{"compound": "W4SSe7", "space_group": "P3m1", "system": "+2% isotropic strain within the (0001) plane", "method": "PBE+D3(BJ)", "atomic volume [A^3/atom]": 20.1}
{"compound": "Cu2GaAlO4 (copper gallium aluminum oxide)", "space_group": "P-3m1", "method": "PBEsol+D3", "atomic volume [A^3/atom]": 10.4}
{"compound": "GeSi3", "space_group": "P3m1", "system": "uniaxially strained by +0.8% along [0001]", "method": "GGA-PBE", "atomic volume [A^3/atom]": 21.4}
{"compound": "W2MoS3Se3", "space_group": "Cm", "system": "-0.75% isotropic strain within the (001) plane", "method": "GFN1-xTB (tight binding)", "atomic volume [A^3/atom]": 17.8}